{"formula": "OH-terminated amorphous SiO₂ (4.1 OH nm⁻²)", "case": "reaction [CHO2]* + Ru(tmm)(CO)3 → [CHO2]Ru(tmm)(CO)2* + CO (Ru(tmm)(CO)3 = tricarbonyl(trimethylenemethane)ruthenium) at a full inhibitor layer of HCOOH (bound by HCOOH + OH* → CHO2* + H2O; 4.1 per nm²), in-plane cell area 1.45 nm²", "xc": "r²SCAN+rVV10", "remark": "an unconfirmed saddle; one patch of a glass that a learned potential made; the slab has a lower form", "Bader charge of the reacting O atom at the transition state [e]": -1.21, "Bader charge of the reacting Ru atom at the transition state [e]": 0.88, "Bader charge of the reacting C atom at the transition state [e]": 1.13}
{"formula": "bare amorphous HfO2", "case": "reaction Hf(NMe2)4 → Hf(NMe2)3* + NMe2* (Hf(NMe2)4 = tetrakis(dimethylamido)hafnium), 1.19 nm² cell", "xc": "r²SCAN+rVV10", "remark": "one patch of a glass that a learned potential made; other bonds change too", "Bader charge of the reacting O atom at the transition state [e]": -1.34, "Bader charge of the reacting N atom at the transition state [e]": -1.26}
{"formula": "OH-terminated amorphous Al₂O₃ (7.2 OH nm⁻²)", "case": "reaction Ru(tmm)(CO)3 → Ru(tmm)(CO)2* + CO (Ru(tmm)(CO)3 = tricarbonyl(trimethylenemethane)ruthenium) at a full inhibitor layer of bis(dimethylamino)dimethylsilane (bound by SiMe2(NMe2)2 + H* → SiC4H12N* + C2H7N; 1.8 per nm²), less one molecule per cell,, in-plane cell area 1.11 nm²", "xc": "r²SCAN+rVV10", "remark": "an unconfirmed saddle; one patch of a glass that a learned potential made; the slab has a lower form", "Bader charge of the reacting O atom at the transition state [e]": -1.41, "Bader charge of the reacting Ru atom at the transition state [e]": 0.90, "Bader charge of the reacting C atom at the transition state [e]": 1.07}